{"formula": "FeSm2BaS5", "sg": "#140", "xc": "DFT-r2SCAN", "site moments without 4f moments (Fe) [μB]": 3.21}